| compound | space group | system | method | remark | result | lab value |
|---|---|---|---|---|---|---|
| Si2CGe | P3m1, no. 156 | uniaxially strained by -1.2% along [0001] | GFN1-xTB (tight binding) | - | near-Fermi-level density of states (DOS, window half-width ≈ 0.2 eV) 0.056 states/eV per atom; strain energy per atom 1.780 meV per atom; tension-positive uniaxial stress -2.891 GPa | - |
| AlInCo4Ru2 | R-3m, no. 166 | - | PBE | doubtful | near-Fermi-level density of states (DOS, window half-width ≈ 0.2 eV) 0.682 states/eV per atom; spin polarisation of the electronic states near the Fermi level -25.49 % | - |
| zincblende WC | - | - | PBEsol | - | near-Fermi-level density of states (DOS, window half-width ≈ 0.2 eV) 0.488 states/eV per atom; average v_F 4.671 10⁵ m/s; VRH shear modulus G 25.77 GPa; E_Hill 75.00 GPa; c11 339.9 GPa; c12 249.5 GPa | WC (P-6m2): shear modulus 270 GPa (298 K), Young's modulus 704 GPa |
| Tl | Fm-3m, no. 225 | under +4.5% shear between [001] and [110] | rSCAN | - | near-Fermi-level density of states (DOS, window half-width ≈ 0.2 eV) 0.512 states/eV per atom; average v_F 12.07 10⁵ m/s | - |